DFT results

* amorphous phosphosilicate with a 1:8 phosphorus-to-silicon atom ratio (represented by Si32P4O74), reaction Si-O + NH3 → Si-NH2 + H-O of one molecule with one Si-O bond, at one 1.63 Å bond picked for a low transition state and for a low product, with the attacked Si bonded to 4 O, and the leaving O to 1 P and 1 Si at an angle of 155° to the bond: PBE0-D3(BJ) on r²SCAN+rVV10 geometries (remark: the glass is a bond-switching model; a higher saddle may lie on the way) theoretical electronic gap of the cell at k = 0 in the transition state (TS) 7.39 eV
* amorphous-phase Si4O5N2, reaction Si-O + H2O → Si-OH + H-O of one molecule with one Si-O bond, at a typical Si–O–Si linkage of 124°, breaking bond 1.62 Å, target Si bonded to 3 O and 1 N, leaving O to 2 Si: PBE0-D3(BJ) on r²SCAN+rVV10 geometries (remark: a learned potential made the glass) theoretical zone-centre energy gap of the cell prior to the molecule's arrival 6.73 eV, theoretical Eg(Γ) of the cell in the reactant complex 6.64 eV
* organosilicate glass (SiCOH) with CH2 as a quarter of its bridges (modelled as Si32C16O48H32), reaction Si-O + HBr → Si-Br + H-O of one molecule with one Si-O bond, at one 1.63 Å bond picked for a low transition state, with the attacked Si bonded to 3 O and 1 C, and the leaving O to 2 Si at an angle of 130° to the bond: PBE0-D3(BJ) on r²SCAN+rVV10 geometries (remark: the glass is a bond-switching model) theoretical zone-centre energy gap of the cell prior to the molecule's arrival 7.01 eV, theoretical Eg(Γ) of the cell in the reactant complex 7.01 eV
* amorphous-phase ZrSiO4, reaction Zr-O + H2O → Zr-OH + H-O of one molecule with one Zr-O bond, attack on the Zr of an ZrO5 unit at one 2.07 Å bond chosen for a low saddle point, leaving O shared by 3 Zr at 99° and 155° to that bond: PBE0-D3(BJ) on r²SCAN+rVV10 geometries (remark: a learned potential made the glass; the attacked bond doesn't fully break) theoretical electronic gap of the cell at k = 0 in the transition state (TS) 6.25 eV, theoretical cell bandgap at the Γ point after the reaction 6.17 eV
* OSG (SiCOH) with two methyl groups per three Si atoms (modeled as Si27C18O45H54), reaction Si-CH3 + HF → Si-F + CH4 of one molecule with one Si-CH3 bond, one bond selected for low ETS, r = 1.83 Å, θ(Si–C–X) = 110°/111°/113°, nearest neighbors of attacked Si: 3 O and 1 C, of leaving C: 3 H and 1 Si: PBE0-D3(BJ) on r²SCAN+rVV10 geometries (remark: the glass is a bond-switching model) theoretical zone-centre energy gap of the cell prior to the molecule's arrival 7.88 eV, theoretical Eg(Γ) of the cell in the reactant complex 7.87 eV, theoretical electronic gap of the cell at k = 0 in the transition state (TS) 7.88 eV, theoretical cell bandgap at the Γ point after the reaction 7.83 eV
* amorphous SiCN:H with a hydrogen content of 39 at.% (simulation cell Si36N22C28H54), reaction Si-H + HBr → Si-Br + H2 of one molecule with one Si-H bond, one representative 1.49 Å bond, attacked Si coordinated by 2 H and 2 C, leaving H by 1 Si: PBE0-D3(BJ) on r²SCAN+rVV10 geometries (remark: the glass is a bond-switching model) theoretical zone-centre energy gap of the cell prior to the molecule's arrival 5.46 eV, theoretical Eg(Γ) of the cell in the reactant complex 5.42 eV, theoretical electronic gap of the cell at k = 0 in the transition state (TS) 3.86 eV, theoretical cell bandgap at the Γ point after the reaction 5.46 eV
* amorphous-phase SrTiO3, reaction Ti-O + H2O → Ti-OH + H-O of one molecule with one Ti-O bond, at a representative 1.87 Å Ti–O bond, attacked Ti coordinated by 4 O, leaving O by 2 Ti and 2 Sr at 89°, 91° and 136° to the bond: PBE0-D3(BJ) on r²SCAN+rVV10 geometries (remark: a learned potential made the glass) theoretical zone-centre energy gap of the cell prior to the molecule's arrival 5.25 eV, theoretical Eg(Γ) of the cell in the reactant complex 5.23 eV, theoretical cell bandgap at the Γ point after the reaction 5.39 eV
* amorphous SiO2, reaction Si-O + H2O → Si-OH + H-O of one molecule with one Si-O bond, at one 1.61 Å bond picked for a low transition state, with the attacked Si bonded to 4 O, and the leaving O to 2 Si at an angle of 132° to the bond: PBE0-D3(BJ) on r²SCAN+rVV10 geometries (remark: a learned potential made the glass) theoretical zone-centre energy gap of the cell prior to the molecule's arrival 8.30 eV, theoretical Eg(Γ) of the cell in the reactant complex 7.52 eV, theoretical cell bandgap at the Γ point after the reaction 8.20 eV